With PBEsol+DMFT, we obtain for Pb2CoTeO6 [C2/m] a largest lasting magnetic moment of any d shell in the paramagnetic regime of 2.859 μ_B and a largest instantaneous d-shell moment m_inst of 2.887 μ_B.
With PBEsol+DMFT, we obtain for the (11-20) surface plane of SrIrCoO6 [P312] (5.1 Å film) a largest lasting magnetic moment of any d shell in the paramagnetic regime of 0.030 μ_B and a largest instantaneous d-shell moment m_inst of 1.186 μ_B.
Calculations on a neutral Al-on-Cu antisite (next to 8 Pt and 4 Ru) in RuPt4Cu2Al [P4/mmm] (32-atom cell) with PBEsol+DMFT yield a largest lasting magnetic moment of any d shell in the paramagnetic regime of 0.650 μ_B and a largest instantaneous d-shell moment m_inst of 1.645 μ_B.
With PBEsol+DMFT, we obtain for a Ta dopant on a Hf site in HfFe4Pt [F-43m] (1 in 4) a largest lasting magnetic moment of any d shell in the paramagnetic regime of 1.434 μ_B and a largest instantaneous d-shell moment m_inst of 2.181 μ_B.
Calculations on Mo2GaC [R3m] with PBEsol+DMFT yield a largest lasting magnetic moment of any d shell in the paramagnetic regime of 0.109 μ_B and a largest instantaneous d-shell moment m_inst of 1.748 μ_B.
Calculations on NbW2CrN2 [P4mm] with PBEsol+DMFT yield a largest lasting magnetic moment of any d shell in the paramagnetic regime of 0.079 μ_B, a largest instantaneous d-shell moment m_inst of 1.800 μ_B and a mass enhancement factor of 1.080.
Calculations on ordered V3As0.75P0.25 [Fm-3] with PBEsol+DMFT yield a largest lasting magnetic moment of any d shell in the paramagnetic regime of 0.126 μ_B, a largest instantaneous d-shell moment m_inst of 1.851 μ_B and a mass enhancement factor of 1.254.
With PBEsol+DMFT, we obtain for a H dopant on an O site (site 1 of 4) in β-Ba2TiO4 (1 in 16) a largest lasting magnetic moment of any d shell in the paramagnetic regime of 0.861 μ_B and a largest instantaneous d-shell moment m_inst of 1.409 μ_B.
With PBEsol+DMFT, we obtain for CuTa2O6 [Immm] a largest lasting magnetic moment of any d shell in the paramagnetic regime of 0.847 μ_B and a largest instantaneous d-shell moment m_inst of 0.940 μ_B.
With PBEsol+DMFT, we obtain for a Cd dopant on a Cu site in LaCu2O4 [I4_1/a] (1 in 8) (remark: doubtful: the cells may differ in a second way, such as a distortion that only some of them made, so their differences needn't come from the stated change) a largest lasting magnetic moment of any d shell in the paramagnetic regime of 0.705 μ_B and a largest instantaneous d-shell moment m_inst of 0.910 μ_B.
Calculations on a Fe dopant on a Ti site (12-fold site) in Ti3B4 [Immm] (16.7% Fe) with PBEsol+DMFT yield a largest lasting magnetic moment of any d shell in the paramagnetic regime of 1.014 μ_B and a largest instantaneous d-shell moment m_inst of 2.046 μ_B.
With PBEsol+DMFT, we obtain for the neutral O self-interstitial in MnSnSb2O8 [Cmmm] (24-atom cell) (remark: not the ground state) a largest lasting magnetic moment of any d shell in the paramagnetic regime of 4.804 μ_B and a largest instantaneous d-shell moment m_inst of 4.824 μ_B.
With PBEsol+DMFT, we obtain for GdNi4Si [Cmmm] a largest lasting magnetic moment of any d shell in the paramagnetic regime of 0.066 μ_B, a largest instantaneous d-shell moment m_inst of 1.008 μ_B and a mass enhancement factor of 1.286.
Calculations on Mn substituting for Ti in ilmenite NiTiO3 [R-3] (12.5% Mn) with PBEsol+DMFT (remark: not the ground state) yield a largest lasting magnetic moment of any d shell in the paramagnetic regime of 2.949 μ_B and a largest instantaneous d-shell moment m_inst of 3.135 μ_B.
With PBEsol+DMFT, we obtain for L12 TiCo3 [Pm-3m] a largest lasting magnetic moment of any d shell in the paramagnetic regime of 0.325 μ_B and a largest instantaneous d-shell moment m_inst of 1.616 μ_B.
Calculations on ZrTiCo2Ni12 [I4/mmm] with PBEsol+DMFT yield a largest lasting magnetic moment of any d shell in the paramagnetic regime of 1.497 μ_B and a largest instantaneous d-shell moment m_inst of 1.815 μ_B.
With PBEsol+DMFT, we obtain for a neutral missing P atom in CrPd5P [P4/mmm] (28-atom cell) a largest lasting magnetic moment of any d shell in the paramagnetic regime of 4.267 μ_B and a largest instantaneous d-shell moment m_inst of 4.368 μ_B.
With PBEsol+DMFT, we obtain for the (0001) surface plane of MnPt3Sb8 [R-3] (11.1 Å film) (remark: not the ground state) a largest lasting magnetic moment of any d shell in the paramagnetic regime of 3.125 μ_B and a largest instantaneous d-shell moment m_inst of 3.339 μ_B.
Calculations on a neutral H vacancy (site 4 of 4) in H4MnPO5F [P-1] (24-atom cell) with PBEsol+DMFT yield a largest lasting magnetic moment of any d shell in the paramagnetic regime of 4.864 μ_B and a largest instantaneous d-shell moment m_inst of 4.878 μ_B.
With PBEsol+DMFT, we obtain for Sn substituting for Bi (8-fold site) in RuBi2O6 [C2/m] (1 in 8) a largest lasting magnetic moment of any d shell in the paramagnetic regime of 0.505 μ_B and a largest instantaneous d-shell moment m_inst of 1.753 μ_B.
With PBEsol+DMFT, we obtain for a neutral missing Pt atom in FePtPdNi5 [P4/mmm] (32-atom cell) a largest lasting magnetic moment of any d shell in the paramagnetic regime of 2.715 μ_B and a largest instantaneous d-shell moment m_inst of 2.889 μ_B.
Calculations on CoAgCu6 [P4/mmm] with PBEsol+DMFT yield a largest lasting magnetic moment of any d shell in the paramagnetic regime of 1.282 μ_B and a largest instantaneous d-shell moment m_inst of 1.694 μ_B.
With PBEsol+DMFT, we obtain for CuSiO3 [Pmma] (remark: not the ground state) a largest lasting magnetic moment of any d shell in the paramagnetic regime of 0.857 μ_B and a largest instantaneous d-shell moment m_inst of 0.937 μ_B.
Calculations on MnCr2GeSe6 [R3] with PBEsol+DMFT yield a largest lasting magnetic moment of any d shell in the paramagnetic regime of 4.027 μ_B and a largest instantaneous d-shell moment m_inst of 4.130 μ_B.
With PBEsol+DMFT, we obtain for cubic VN a largest lasting magnetic moment of any d shell in the paramagnetic regime of 0.407 μ_B, a largest instantaneous d-shell moment m_inst of 1.776 μ_B and a mass enhancement factor of 1.561.
With PBEsol+DMFT, we obtain for a neutral Ta vacancy in TaMoIr2Co4 [Amm2] (32-atom cell) a largest lasting magnetic moment of any d shell in the paramagnetic regime of 0.651 μ_B and a largest instantaneous d-shell moment m_inst of 1.775 μ_B.
With PBEsol+DMFT, we obtain for NiFe [P2/m] a largest lasting magnetic moment of any d shell in the paramagnetic regime of 1.949 μ_B and a largest instantaneous d-shell moment m_inst of 2.441 μ_B.
With PBEsol+DMFT, we obtain for Zn substituting for Rh in MgFeRhPt [F-43m] (1 in 8) a largest lasting magnetic moment of any d shell in the paramagnetic regime of 2.918 μ_B and a largest instantaneous d-shell moment m_inst of 3.040 μ_B.
Calculations on Y2V2O7 [Fd-3m] with PBEsol+DMFT yield a largest lasting magnetic moment of any d shell in the paramagnetic regime of 0.988 μ_B and a largest instantaneous d-shell moment m_inst of 1.523 μ_B.
Calculations on ZrTi2PdO [I4/mcm] with PBEsol+DMFT yield a largest lasting magnetic moment of any d shell in the paramagnetic regime of 0.275 μ_B and a largest instantaneous d-shell moment m_inst of 1.632 μ_B.
Calculations on a neutral Sb vacancy (3-fold site) in Ca3Cu2Mn2Sb4 [P-3m1] (33-atom cell) with PBEsol+DMFT yield a largest lasting magnetic moment of any d shell in the paramagnetic regime of 3.842 μ_B and a largest instantaneous d-shell moment m_inst of 3.935 μ_B.
With PBEsol+DMFT, we obtain for a neutral missing Ga atom in HfCo2Ga [P6_3/mmc] (32-atom cell) a largest lasting magnetic moment of any d shell in the paramagnetic regime of 0.441 μ_B and a largest instantaneous d-shell moment m_inst of 1.476 μ_B.